First-principles data

LAK on r2SCAN geometries predicts that an O atom (bonded to 4 In; 2.58 Å from the defect) at an O vacancy holding one H (charge +1; as H on metal; the missing O was bonded to 2 In, 1 Ga and 1 Zn; nearest metals Ga at 1.7 Å, In at 2.2 Å, In at 2.3 Å, Zn at 2.7 Å and Ga at 3.2 Å) in amorphous InGaZnO_x (In/Ga/Zn molar ratio 3/1/1) (remark: such values missed their lab check; a learned potential made the glass; includes a lasting rearrangement of the glass) has an oxygen-17 quadrupolar coupling C_Q of -2.84 MHz.
transition-state theory on RPBE//r2SCAN+rVV10 gives the reaction N-H* + AlMe3 → N-AlMe2* + CH4 (first ligand exchange) on aminated monoclinic HfO2(001), with 3.8 bridging NH2 and 3.8 bridging OH per nm² (in-plane supercell area of 1.06 nm²) (remark: r2SCAN+rVV10 missed its lab check on barriers) a log10(r/s⁻¹) per free site from the gas at 1 Torr and 300 °C of -7.8 and a log10(r/s⁻¹) per free site from the gas at 1 Torr and 400 °C of -6.6.
r²SCAN gives a pair of substitutional Co and Ti atoms on the Cu sublattice of copper (Cu) (Fm$\bar{3}$m, no. 225) (cell with 108 lattice sites, actual separation 3.60 Å, nominal site separation 3.57 Å, 4 mutual host neighbours) a minimum Ti-Cu distance of 2.56 Å and an offset Δr(Ti) from the lattice site of 0.01 Å.
rev-vdW-DF2 gives the band of the O-H stretch of hydrogen-bonded OH bonded to two Al (the higher in wavenumber of 2 such; one mode per cell) at the reacting site after the step O-H* + HfCl4 → O-HfCl3* + HCl on amorphous Al$_{2}$O$_{3}$ slab bearing 7.2 OH per square nanometer of surface (in-plane cell area of 1.1 nm²) (remark: such values missed their lab check in r2SCAN+rVV10; one small patch, and a learned potential made the glass; other bonds also changed, which the equation doesn't show; the product may have lower forms) a band position (harmonic approximation) of 3316 1/cm.
r2SCAN+rVV10 on r2SCAN geometries gives cleavage through a sheet of S on Si sites in the (001) plane of MoSi2 (I4/mmm) (C11b structure, 2.44 S per nm² or 1 per 4 primitive cells of the plane, neutral cell, cut between atomic planes 1.33 Å apart, with Si outermost on both sides) (remark: not checked against measurements) a change in relaxed cleavage energy per sulfur atom (energy of segregation from the crystal to the cleaved surface, negative means embrittlement) of -2.44 eV, a relative change in relaxed work of separation with respect to the pure crystal of -17.4 % and a relaxed W$_{sep}$ (total for the two surfaces) of 4.52 J m⁻².
r2SCAN+rVV10 predicts that one H$_{2}$ molecule on free-standing monolayer 1H-MoS$_{2}$ with a hole of one ring (three Mo and three S columns) (chemisorbed) (remark: one such state, which may not be the lowest) has a center-of-mass height h$_{COM}$ measured from the sheet midplane of 0.92 Å, an in-plane separation between the molecular center of mass (COM) and the center of the defect of 2.02 Å, an acute inclination of the molecular axis to the sheet normal of 90 °, a Bader charge q of the molecule of -0.02 e, a minimum H(molecule)–Mo(membrane) separation of 1.97 Å and a r_HH of the molecule of 0.818 Å.
optB88-vdW//rev-vdW-DF2 gives the reaction Ti(CH3)Cl3* → TiCl3* + CH3* on Si-terminated C54-TiSi2(111) precovered with 8.8 CH3 per nm² (in-plane cell area 1.36 nm²) (remark: the same calculation in rev-vdW-DF2 missed its lab check on clean surfaces' barriers; the surface itself rearranges; an adsorbed state may be short-lived; it may split as it lands; the layer rearranges into a higher form than its reference, and a lower one may exist; may include a further rebuilding of the surface; only an estimate, as no saddle converged) an intrinsic activation energy of the surface step, from the adsorbed reactant of 2.46 eV.
ωB97M-V/C-PCM//B3LYP-D4 predicts that Si-O bond breaking by H2O in the water-solvated Si(OSiH$_{3}$)(OH)$_{2}$-OSiH$_{3}$ cluster model of SiO$_{2}$ (no further explicit solvent waters, etchant at 1 M, associative pathway) (remark: this method missed its lab check) has an effective activation Gibbs energy at 25 °C (maximum rise above the lowest preceding minimum, reactants included) of 141.6 kJ mol⁻¹ and a log10 of the Eyring rate constant per bond (s⁻¹) in pure water at 25 °C of -12.0.
harmonic transition-state theory on rev-vdW-DF2 predicts that the reaction Ir(C2H4)2(Cp)* + H* → Ir(C2H4)2* + CpH* on Ir(211) precovered with 5.5 H per nm² (in-plane cell area 1.82 nm²) (remark: this method missed its lab check on clean surfaces' barriers; an adsorbate's ring lies on the surface, and has nearly left its metal; an earlier saddle may be higher; may be too fast, as any rise to the separated fragments isn't counted) has a log10 k$_{fwd}$ (s⁻¹ per site, unit coverages) at 200 °C of 5.8, a log10 k$_{fwd}$ (s⁻¹ per site, unit coverages) at 300 °C of 7.1 and a log10 k$_{fwd}$ (s⁻¹ per site, unit coverages) at 400 °C of 8.0.
r²SCAN gives interstitial O atom in the vicinity of the a-La$_{2}$O$_{3}$/a-SiO$_{2}$ interface (4.8 Å into the amorphous SiO2 from interface 2, bonded to 1 O + 1 Si at charge 0, bonded to 2 Si at charge -2, Fermi level at the VBM of amorphous La2O3, against O2 molecules) (remark: one site in one model; includes a wider rearrangement of the stack; the defect moves or rebonds away from this site; not converged with the cell's size; its depth differs with its charge; not checked against measurements) a formation energy for a defect charge of -2 of 1.19 eV.
HSE06 on r2SCAN geometries gives a Ga atom (bonded to 4 O; 3.78 Å from the defect) at an O vacancy (charge +2; the missing O was bonded to 3 Ga; nearest metals Ga at 2.0 Å, Ga at 2.5 Å, Ga at 3.1 Å, Ga at 3.5 Å and Ga at 3.5 Å) in amorphous Ga-Zn-O with Ga:Zn = 2:1 (remark: such values missed their lab check; a learned potential made the glass) a ⁷¹Ga quadrupolar coupling constant C_Q of 18.3 MHz.
r2SCAN-D4//ωB97X-D3(BJ) gives the vapor-phase oxidative addition (OA) step RhCl(CO) + PH$_{3}$ → RhH(PH$_{2}$)Cl(CO) (remark: the same calculation in ωB97M-V missed its lab check on activation energies) an activation enthalpy at 298 K relative to the separated reactants on the triplet surface of -51.8 kJ mol⁻¹.